First-principles data

## UFe2Si2 (I4/mmm)
r²SCAN results
shear elastic modulus: 36.7 GPa
Young's modulus (Y): 100 GPa

## Zr2Ta3OsSi2 (P4/mmm)
GGA-PBE results
total magnetic moment per atom: 0.00 Bohr magnetons per atom

## ScNi2Al5 (Immm)
GGA-PBE results
cell volume per atom: 15.8 Å³ per atom

## Ba3AlS4Cl (I4/mcm)
GGA-PBE results
E_f: -2.00 eV/atom